First-principles data

[r2SCAN+rVV10] α-cristobalite SiO2(101) with 4.9 single silanols per nm², band of the Mo-O stretch of O bonded to Mo and Si (mixed with the Si-O stretch of O bonded to Mo and Si; one mode per cell) at the reacting site before the step O-MoCl4* + H2S → O-MoCl3(SH)* + HCl (earlier: MoCl5 binds at O-H and loses Cl as HCl), 1.6 nm² cell: mean length of the bonds involved in the stretch = 1.791 Å, k_∥ (Cartesian, interatomic, along the bond) = 28.7 eV/Å², contribution of the assigned motion to the band = 52 %